Calculated properties

bare θ-TaN(0001), ending in Ta by r2SCAN ΔSCF on r2SCAN+rVV10 geometries (remark: its lab check passed, but had no case like this; its calibration, in a metal, may not carry over) => Ta 4f7/2 core-level binding energy of interior atoms in the bulk, relative to EF and calibrated against one experimental line 23.52 eV